Formula	Case	Theory	Remark	Result
Mo(110) with adsorbed SiH3N(CH3)2	-	RPBE//rev-vdW-DF2	the same calculation in rev-vdW-DF2 missed its lab check; some starts fell apart, so it may be short-lived	adsorption energy, with more negative values meaning stronger binding -1.75 eV; ΔE_form (ref. CH4(g), NH3(g), SiH4(g), H2(g)) 0.38 eV
BuSH adsorbed on α-cristobalite SiO2(101) with 4.9 single silanols per nm²	coverage 0.61 per nm², intact	ωB97M-V//r²SCAN+rVV10	the same calculation in r2SCAN+rVV10 missed its lab check	Ead (negative values indicate attraction to the surface) -0.73 eV
SiCl2F2 adsorbed on C49 TiSi2(021) with Si termination (a < c < b setting)	-	rev-vdW-DF2	this method missed its lab check	adsorption energy, with more negative values meaning stronger binding -0.29 eV; ΔE_form (ref. HF(g), SiH4(g), HCl(g), H2(g)) -4.42 eV
HCN adsorbed on CH-precovered Ir(111) with 5.8 CH per nm²	1.03 nm² cell	rev-vdW-DF2	this method missed its lab check on clean surfaces	adsorption energy, with more negative values meaning stronger binding -0.96 eV; adsorption energy difference from the bare surface (positive if weaker) 0.46 eV
RuCp2 adsorbed on amorphous Si2N2O with 1.7 NH2, 3.4 OH and 3.4 NH per nm²	coverage 0.85 per nm², intact	r²SCAN+rVV10	not checked against measurements; one small patch, and a learned potential made the glass; the surface is metastable, as it has a lower form	Ead (negative values indicate attraction to the surface) -0.79 eV
SiMe3(NMe2) adsorbed on bare Si(100), with buckled dimers (p(2×2))	coverage 0.85 per nm², intact	rev-vdW-DF2//r²SCAN+rVV10	the same calculation in r2SCAN+rVV10 missed its lab check	Ead (negative values indicate attraction to the surface) -1.53 eV
SiF4(ads) on freestanding ML-WSe2	coverage 0.66 per nm², intact	rev-vdW-DF2//r²SCAN+rVV10	not checked against measurements	Ead (negative values indicate attraction to the surface) -0.19 eV
NF3 adsorbed on bare monoclinic ZrO2(-111)	coverage 0.75 per nm², intact	RPBE-D3//r²SCAN+rVV10	not checked against measurements; at best metastable, as a reacted form is lower in r2SCAN+rVV10	Ead (negative values indicate attraction to the surface) -0.19 eV
NH/Ru(0001), clean surface	coverage 0.99 per nm², intact	vdW-DF2	the same calculation in r2SCAN+rVV10 missed its lab check	Ead (negative values indicate attraction to the surface) -4.68 eV
NMe3 adsorbed on fluorinated monoclinic HfO2(-111), with 18.3 F per nm²	coverage 0.76 per nm², intact	ωB97M-V//r²SCAN+rVV10	not checked against measurements; the surface is metastable, as it has a lower form; a bond of the surface opens	Ead (negative values indicate attraction to the surface) -1.29 eV
Rh(211) with adsorbed cyclo-CH2CH2CH2CH2CH2CH2CHCH	-	rev-vdW-DF2	this method missed its lab check	adsorption energy, with more negative values meaning stronger binding -2.08 eV; E_f (vs. CH4(g), H2(g)) 4.78 eV
Si2Cl6/Cu(111), clean surface	coverage 1.14 per nm², intact	vdW-DF2	the same calculation in r2SCAN+rVV10 missed its lab check; at best metastable, as a reacted form is lower in r2SCAN+rVV10	Ead (negative values indicate attraction to the surface) -0.47 eV
β-phase Si3N4(0001) with 6.0 NH2 and 6.0 NH per square nanometre and HfF4 adsorbed on it	coverage 0.67 per nm², intact	ωB97M-V//r²SCAN+rVV10	not checked against measurements	Ead (negative values indicate attraction to the surface) -1.61 eV
hydroxylated rutile SnO2(110) with 4.7 terminal OH and 4.7 bridging OH per nm², with C2H4 adsorbed	coverage 0.78 per nm², intact	r²SCAN+rVV10	not checked against measurements; depends on the slab's thickness	Ead (negative values indicate attraction to the surface) -0.29 eV
CF3 adsorbed on bare NiAl(110)	coverage 1.08 per nm², intact	vdW-DF2	the same calculation in r2SCAN+rVV10 missed its lab check; at best metastable, as a reacted form is lower in r2SCAN+rVV10	Ead (negative values indicate attraction to the surface) -1.68 eV
InCl3 adsorbed on bare TiN(100)	coverage 0.86 per nm², intact	rev-vdW-DF2	the same calculation in r2SCAN+rVV10 missed its lab check; partly dissociated, with a bond stretched by over 18%; counts from the monomer, though the vapour can be largely dimers	Ead (negative values indicate attraction to the surface) -3.98 eV
HF on hydroxylated β-Ga2O3(010) with 5.8 μ1-OH and 5.8 bridging OH per nm²	coverage 0.73 per nm², intact	r²SCAN+rVV10	not checked against measurements; at best metastable, as a reacted form is lower in r2SCAN+rVV10	Ead (negative values indicate attraction to the surface) -0.86 eV
Al(C2H5)I2 adsorbed on the Al/Sc termination of Al3Sc(111)	-	optB88-vdW//rev-vdW-DF2	the same calculation in rev-vdW-DF2 missed its lab check; some starts fell apart, so it may be short-lived	adsorption energy, with more negative values meaning stronger binding -2.39 eV; reaction energy to form it from solid aluminum and gaseous CH4, HI and H2 -3.15 eV
HF/freestanding 1L-MoS2 with V_S in the top S plane at a concentration of 1 per 16 sites of that plane	coverage 0.72 per nm², intact	rev-vdW-DF2//r²SCAN+rVV10	not checked against measurements	Ead (negative values indicate attraction to the surface) -0.19 eV
Si(OEt)4 adsorbed on hydroxylated anatase TiO2(001), with 4.7 terminal OH per nm²	coverage 0.78 per nm², intact	ωB97M-V//r²SCAN+rVV10	not checked against measurements; the real surface's reconstruction is left out	Ead (negative values indicate attraction to the surface) -1.92 eV
CHF3 adsorbate on a bare α-Al2O3(0001) slab	coverage 0.73 per nm², intact	ωB97M-V//r²SCAN+rVV10	not checked against measurements	Ead (negative values indicate attraction to the surface) -0.81 eV
SiHBr3 adsorbed on the Si-terminated (10-11) surface of hexagonal MoSi2	-	rev-vdW-DF2	this method missed its lab check	adsorption energy, with more negative values meaning stronger binding -0.51 eV; formation energy relative to HBr(g), SiH4(g) and H2(g) -2.81 eV
HCl on SH/H-terminated Ge(100)-(2×1), one of each per dimer, with the SH groups all on one side of the dimer row	coverage 0.78 per nm², intact	ωB97M-V//r²SCAN+rVV10	not checked against measurements	Ead (negative values indicate attraction to the surface) -0.25 eV
1,3-dimethylimidazol-2-ylidene adsorbed on bare monoclinic WO3(001)	coverage 0.92 per nm², intact	rev-vdW-DF2//r²SCAN+rVV10	a self-trapped state could be lower; the gap nearly closes, so it's sensitive to the cell and method	Ead (negative values indicate attraction to the surface) -2.98 eV
H2 adsorbed on a bare NiSi(010) slab, Pnma convention with the shortest lattice constant along b	coverage 0.89 per nm², intact	vdW-DF2	not checked against measurements; the thin slab distorts; the surface is metastable, as it has a lower form	Ead (negative values indicate attraction to the surface) -0.05 eV
atomic Cl adsorbed on Co(0001), with a full layer of H in fcc hollows	coverage 1.19 per nm²	vdW-DF2	not checked against measurements	Ead (negative values indicate attraction to the surface) -1.86 eV; adsorption energy per half Cl2 molecule consumed, free Cl2 as reference -0.72 eV
SiO adsorbed on Al/Rh-terminated RhAl(110)	-	rev-vdW-DF2	this method missed its lab check	adsorption energy, with more negative values meaning stronger binding -2.79 eV; formation energy relative to H2O(g), SiH4(g) and H2(g) -1.48 eV
HfCl4 on suspended monolayer hexagonal BN	coverage 0.74 per nm², intact	r²SCAN+rVV10	not checked against measurements	Ead (negative values indicate attraction to the surface) -0.41 eV
adsorbed TiCl4 on clean NiO(100)	coverage 0.73 per nm², intact	rev-vdW-DF2//r²SCAN+rVV10	not checked against measurements; no Hubbard U	Ead (negative values indicate attraction to the surface) -2.61 eV